Calculated properties

According to PBEsol ΔSCF on r²SCAN+rVV10 geometries, a surface Zr atom (bonded to 6 O, and to N of the adsorbate; 1.3 Å below the adsorbate-free surface's top heavy atom) beside intact adsorbed SiH2(NEt2)2 on bare m-ZrO2(-111) surface (coverage 0.75 per nm²) (remark: its lab check passed, but had no case like this; its calibration, in a metal, may not carry over; less sure for a transition metal in a compound) has a binding energy E_b of the zirconium 3d5/2 level with respect to the vacuum level of the surface without adsorbates (calibrated to one measured line) of 186.54 eV.